Calculated properties

the reaction Ni(iPr-dad)2(g) + 6 Al(CH3)2Cl(g) → NiAl3(s) + 3 Al(CH3)Cl2(g) + 6 CH3CCH(g) + 3/2 C2H2(g) + 4 HCN(g) + 14 H2(g), iPr-dad: 1,4-diisopropyl-1,4-diazabutadiene / RPBE//rev-vdW-DF2 (remark: this method missed its lab check, putting depositions too far uphill) / electronic reaction energy ΔE_r 22.56 eV / Δ_rG at 200 °C, p_i = 1 bar for every gas 5.32 eV / Δ_rG at 300 °C, p_i = 1 bar for every gas 2.43 eV / Δ_rG at 400 °C, p_i = 1 bar for every gas -0.47 eV
acetylacetone (enol) adsorbed on hydroxylated monoclinic HfO2(-111), with 2.3 terminal OH and 2.3 bridging OH per nm², coverage 0.76 per nm², reacted: split into C5H7O2 (on Hf) and H (on O), 1 O-H bond opened / r2SCAN+rVV10 (remark: not checked against measurements; other products may be lower) / adsorption energy of the reacted state relative to the gas-phase molecule (negative if exothermic) -2.06 eV
polar orthorhombic (Pca21) Hf0.5Zr0.5O2 with Mn on 6.25% of the cation sites and compensating vacancies on 3.12% of the O sites, stress-free, one quasi-random Hf15Zr15Mn2O62 cell, single domain, axis 1 the long one and 3 along the polarization as counted from fluorite / hybrid DFT (HSE06) (remark: not checked against measurements) / d33 -0.9 pm/V / d31 -3.4 pm/V / d32 -2.4 pm/V / d15 -3.3 pm/V / d24 6.1 pm/V / d33,f (clamped film, along c) -2.55 pm/V
aqueous conversion of [Zn(C3H5O3)(H2O)5]⁺ (octahedral, singlet, ligand bound by 1 carboxyl O, protonated at alcohol O) to [Zn(C3H5O3)(H2O)4]⁺ (octahedral, singlet, ligand bound by 1 alcohol OH and 1 carboxyl O, protonated at coordinated alcohol O), balanced by liquid water; ligand, in any protonation state: L-lactate / ωB97M-V/SMD//B3LYP-D4 with no outer waters (remark: not checked against measurements) / standard Gibbs free energy change at 25 °C -9.4 kJ/mol